Task: estimate the r2SCAN result for (100) cleavage of disilicon dinitride oxide (Si$_{2}$N$_{2}$O) (space group Cmc2$_{1}$) (sinoite, cell setting c < b < a) (remark: this method missed its lab check; may depend on the slab's thickness; the clean faces are a reconstruction, which may need heat to form; the slab may have begun to change phase, so it may depend on the thickness; leaves out plastic flow and lattice trapping).
Answer: lowest mode-I Griffith critical stress intensity K$_{G}$ among all crack-front directions 1.03 MPa m^0.5 and Griffith fracture toughness K_Ic (max. over crack front orientations) 1.05 MPa m^0.5

Task: estimate the r2SCAN result for (111) cleavage of lithium fluoride (LiF) (space group Fm$\bar{3}$m) (remark: this method missed its lab check; a lower structure may be missing; may depend on the slab's thickness; leaves out plastic flow and lattice trapping).
Answer: ideal brittle (Griffith) fracture toughness under mode I loading 0.55 MPa m^0.5

Q: What does r2SCAN give for cleavage on the (110) plane of HfSi2 (space group Cmcm) (C49 structure, axes c < a < b) (remark: this method missed its lab check; r2SCAN probably overstates the clean faces' magnetism; may depend on the slab's thickness; the slab may have begun to change phase, so it may depend on the thickness; leaves out plastic flow and lattice trapping)?
A: The lowest mode-I Griffith critical stress intensity K$_{G}$ among all crack-front directions is 0.94 MPa m^0.5 and the Griffith fracture toughness K_Ic (max. over crack front orientations) is 0.99 MPa m^0.5.

Q: What does r2SCAN give for (001) cleavage of titanium disilicide (TiSi$_{2}$) (space group Cmcm) (C49-type, axis setting a < c < b) (remark: this method missed its lab check; leaves out plastic flow and lattice trapping)?
A: The lowest mode-I Griffith critical stress intensity K$_{G}$ among all crack-front directions is 0.99 MPa m^0.5 and the Griffith fracture toughness K_Ic (max. over crack front orientations) is 1.01 MPa m^0.5.